Task: estimate the HSE06 ΔSCF on r²SCAN+rVV10 geometries result for an N atom (in a molecule with no bond to the surface; bonded to H, C and N; donating an H bond to O) of intact adsorbed 1,2,4-triazole on α-cristobalite SiO2(101) with 4.9 single silanols per nm² (coverage 0.61 per nm²) (remark: its lab check passed, but had no case like this).
Answer: core-level N 1s binding energy (from the vacuum level of the adsorbate-free surface, calibrated to one measured line) 407.62 eV